Calculated properties

## Ba<sub>2</sub>MgIn<sub>3</sub> (Cm, #8), +0.75% biaxial strain parallel to (001)
r2SCAN results
lattice strain Δd/d<sub>0</sub> of the (001) planes: -0.439 %

## Cs<sub>2</sub>CaI<sub>4</sub> (I4/mmm, #139), +0.8% biaxial strain parallel to (001)
r2SCAN results
lattice strain Δd/d<sub>0</sub> of the (001) planes: -0.394 %

## Mg<sub>2</sub>Sc<sub>2</sub>Ni (I4/mmm, #139), -1% biaxial strain parallel to (001)
r2SCAN results
lattice strain Δd/d<sub>0</sub> of the (001) planes: 1.899 %

## stannite Cu<sub>2</sub>CdSiTe<sub>4</sub>, +0.5% biaxial strain parallel to (001)
HSE06 results
lattice strain Δd/d<sub>0</sub> of the (001) planes: -0.604 %

## AlB<sub>2</sub>P<sub>2</sub>As (I-4m2, #119), +2% biaxial strain parallel to (001)
r2SCAN results
lattice strain Δd/d<sub>0</sub> of the (001) planes: -1.114 %

## magnesium boron nitride (Mg<sub>3</sub>BN<sub>3</sub>) (P4/mmm, #123), +1.5% biaxial strain parallel to (001)
HSE06 results
lattice strain Δd/d<sub>0</sub> of the (001) planes: -0.546 %

## Ti<sub>4</sub>Cr (I4/m, #87), -3% biaxial strain parallel to (001)
PBEsol results
lattice strain Δd/d<sub>0</sub> of the (001) planes: 2.479 %

## Mg2ScSn (P4/mmm), +1.2% biaxial strain in the (001) plane
r2SCAN results
lattice strain Δd/d<sub>0</sub> of the (001) planes: -0.619 %